DFT results

- α-cristobalite SiO2(101) surface with 4.9 single silanol groups per nm², band of the Hf-H stretch of HfH bonded to two Cl and two O (one mode per cell) at the reacting site after the step O-HfCl3* + H2 → O-HfHCl2* + HCl (earlier: HfCl4 binds at O-H and loses Cl as HCl), 1.6 nm² cell: GGA-PBEsol (remark: not checked against measurements; the product may have lower forms; rough, from few k-points) sum of the two in-plane components of the infrared intensity per cell 650 km/mol
- amorphous InGaZnO4 with 6.9 OH per nm², band of the In-O stretch of OH bonded to Ga and In (mixed with the skeletal bend at OH bonded to Ga and In; skeletal bend at Mo bonded to Cl and four O; one mode per cell) at the reacting site before the step O-MoO2Cl* + H2O → O-MoO2(OH)* + HCl (earlier: MoO2Cl2 binds at O-H and loses Cl as HCl), 1.2 nm² cell: r²SCAN+rVV10 (remark: not checked against measurements; one small patch, and a learned potential made the glass; less sure, as it couples to atoms that were held) IR band intensity per simulation cell (electric field along the surface normal) 2.2 km/mol
- adsorbate-free Ru(0001), band of the umbrella of CH3 bonded to C (2 modes per cell) at the reacting site before the step ZnEt* → Zn* + Et* (earlier: ZnEt2 dissociates at its bond to Et), 1.0 nm² cell: rev-vdW-DF2 (remark: not checked against measurements) IR band intensity per simulation cell (electric field along the surface normal) 3.8 km/mol
- adsorbate-free Mo(110), band of the rock of NH2 bonded to two Mo (one mode per cell) at the reacting site after the step NH3 → NH2* + H* (NH3 dissociates at a bond to H), 1.1 nm² cell: r²SCAN+rVV10 (remark: not checked against measurements; the product may have lower forms) IR band intensity per simulation cell (electric field along the surface normal) 0.0 km/mol